Simulation summary

We ran transition-state theory on r2SCAN+rVV10 (no better than guessing on published processes) on the initial uptake of MoCl5 after the inhibitor iodoethane (100 Pa; a layer with a one-molecule gap in each cell wherever it stays) on bare W(110) versus amorphous Si3N4 with 4.3 NH2 and 4.3 NH per nm² (precursor at 10 Pa) (remark: this method missed its lab check on sticking probabilities; first steps on ideal surfaces, not a film's selectivity; one patch of a glass that a learned potential made; the slab has a lower form; this approach missed its lab check on selectivity; uptake on Si3N4 may be too high; uptake on W(110) may be too high) and found that its log10 of the uptake rate on W(110) over that on Si3N4 (250 °C) is 0.0, its log10 of the uptake rate on W(110) over that on Si3N4 (400 °C) is 0.1 and its log10 of the uptake rate on W(110) over that on Si3N4 (550 °C) is 0.5.